First-principles data

Crystal  Symmetry  Case  Functional  Remark  Result
Pb$_{3}$Ti$_{2}$O$_{7}$  No. 139  -  SevenNet-l3i5 (machine-learned potential)  without LO-TO splitting  highest zone-center phonon frequency 602 cm⁻¹
SnSiO$_{4}$  No. 5  at 3 GPa  HSE06 hybrid DFT  -  calculated band gap 4.84 eV
HfLu  No. 187  -  MACE-MPA-0 (machine-learned potential)  -  formation energy 0.09 eV per atom
Li$_{2}$PdPbO$_{4}$  No. 119  -  DFT (PBEsol)  -  density 7.367 g/cm³; mean distance to the nearest neighbour 2.155 Å; lattice constant a 4.455 Å; lattice constant c 8.893 Å; mean distance from the Li site to its 4 nearest neighbours 2.223 Å
WAl$_{3}$  No. 139  -  RPBE  -  volume 15.3 Å³ per atom
Mn$_{2}$GaAl$_{2}$Si  No. 99  -  DFT (PBEsol)  -  net magnetic moment 0.62 μB per atom
PbSnO$_{2}$  No. 99  +1.2% biaxial strain in the (001) plane  DFT-LDA  -  energy relative to the unstrained cell 2.363 meV/atom; mean in-plane stress, positive in tension 1.882 GPa
MoP$_{2}$  No. 12  +3.38% shear strain between [010] and [001]  DFT (PBE)  -  density of states within about 0.2 eV of the Fermi level 0.241 states/eV per atom; energy relative to the unstrained cell 4.477 meV/atom; shear stress 2.842 GPa